Task: estimate the r2SCAN+rVV10 result for cubic Sn<sub>3</sub>As<sub>4</sub> [P-43m].
Answer: average QTAIM atomic volume of Sn 25.2 Å^3 and average QTAIM atomic volume of As 29.3 Å^3

Q: What does r2SCAN+rVV10 give for monoclinic C<sub>17</sub>H<sub>12</sub>N<sub>6</sub>O<sub>3</sub>S<sub>2</sub> [C2/c]?
A: The average QTAIM atomic volume of C is 9.3 Å^3, the average QTAIM atomic volume of H is 6.3 Å^3, the average QTAIM atomic volume of O is 14.7 Å^3, the average QTAIM atomic volume of N is 15.2 Å^3 and the average QTAIM atomic volume of S is 26.9 Å^3.

Q: What does r2SCAN+U give for tetragonal Sr<sub>2</sub>CrZrO<sub>6</sub> [I4/m]?
A: The average QTAIM atomic volume of Sr is 15.8 Å^3, the average QTAIM atomic volume of Cr is 6.7 Å^3, the average QTAIM atomic volume of Zr is 9.7 Å^3 and the average QTAIM atomic volume of O is 12.8 Å^3.

Q: What does r²SCAN give for orthorhombic Ba<sub>6</sub>Ag<sub>5</sub>In [Immm]?
A: The average QTAIM atomic volume of Ba is 30.5 Å^3, the average QTAIM atomic volume of Ag is 38.4 Å^3 and the average QTAIM atomic volume of In is 43.7 Å^3.

Task: estimate the r²SCAN result for monoclinic YAlGeO<sub>5</sub> [C2/c].
Answer: average QTAIM atomic volume of Y 12.6 Å^3, average QTAIM atomic volume of Al 3.2 Å^3, average QTAIM atomic volume of Ge 7.5 Å^3 and average QTAIM atomic volume of O 13.2 Å^3

Q: What does r²SCAN give for Ca2Pt2Sn [C2/c]?
A: The average QTAIM atomic volume of Ca is 14.0 Å^3, the average QTAIM atomic volume of Pt is 29.0 Å^3 and the average QTAIM atomic volume of Sn is 27.1 Å^3.

Task: estimate the r2SCAN+rVV10 result for monoclinic C<sub>11</sub>H<sub>13</sub>NO [P2<sub>1</sub>].
Answer: average QTAIM atomic volume of C 10.0 Å^3, average QTAIM atomic volume of H 6.3 Å^3, average QTAIM atomic volume of O 13.8 Å^3 and average QTAIM atomic volume of N 15.0 Å^3

Task: estimate the r2SCAN+U result for tetragonal CuCdCr<sub>4</sub>O<sub>8</sub> [I-4m2].
Answer: average QTAIM atomic volume of Cu 11.6 Å^3, average QTAIM atomic volume of Cd 15.4 Å^3, average QTAIM atomic volume of Cr 7.8 Å^3 and average QTAIM atomic volume of O 11.7 Å^3

Task: estimate the r²SCAN result for orthorhombic CaMgIrSn [Cmc2<sub>1</sub>].
Answer: average QTAIM atomic volume of Ca 14.4 Å^3, average QTAIM atomic volume of Mg 7.4 Å^3, average QTAIM atomic volume of Ir 34.5 Å^3 and average QTAIM atomic volume of Sn 31.1 Å^3

Q: What does r²SCAN give for tetragonal BaMg<sub>9</sub>Rh<sub>2</sub> [I4<sub>1</sub>/amd]?
A: The average QTAIM atomic volume of Ba is 30.9 Å^3, the average QTAIM atomic volume of Mg is 12.5 Å^3 and the average QTAIM atomic volume of Rh is 62.2 Å^3.

Task: estimate the r²SCAN result for orthorhombic Hf<sub>3</sub>NiIr<sub>2</sub>Ga<sub>2</sub>Al [Amm2].
Answer: average QTAIM atomic volume of Hf 13.1 Å^3, average QTAIM atomic volume of Ni 18.1 Å^3, average QTAIM atomic volume of Ir 24.8 Å^3, average QTAIM atomic volume of Ga 15.6 Å^3 and average QTAIM atomic volume of Al 8.5 Å^3

Task: estimate the r2SCAN+U result for Cr2UTcO8 [Cmmm].
Answer: average QTAIM atomic volume of Cr 7.7 Å^3, average QTAIM atomic volume of U 14.1 Å^3, average QTAIM atomic volume of Tc 10.4 Å^3 and average QTAIM atomic volume of O 11.8 Å^3

Q: What does r2SCAN+rVV10 give for monoclinic Sr<sub>2</sub>MgBr<sub>6</sub> [P2<sub>1</sub>/c]?
A: The average QTAIM atomic volume of Sr is 19.2 Å^3, the average QTAIM atomic volume of Mg is 5.8 Å^3 and the average QTAIM atomic volume of Br is 36.7 Å^3.

Task: estimate the r²SCAN result for tetragonal Co<sub>4</sub>PdAl<sub>5</sub> [P4/mmm].
Answer: average QTAIM atomic volume of Co 18.2 Å^3, average QTAIM atomic volume of Pd 20.3 Å^3 and average QTAIM atomic volume of Al 5.4 Å^3

Q: What does r²SCAN give for tetragonal La<sub>4</sub>FeRu<sub>3</sub>As<sub>4</sub>O<sub>4</sub> [P-4m2]?
A: The average QTAIM atomic volume of La is 19.5 Å^3, the average QTAIM atomic volume of Fe is 13.0 Å^3, the average QTAIM atomic volume of Ru is 18.5 Å^3, the average QTAIM atomic volume of As is 22.6 Å^3 and the average QTAIM atomic volume of O is 13.4 Å^3.

Q: What does r²SCAN give for orthorhombic SrPtAl [Pnma]?
A: The average QTAIM atomic volume of Sr is 18.7 Å^3, the average QTAIM atomic volume of Pt is 36.8 Å^3 and the average QTAIM atomic volume of Al is 12.8 Å^3.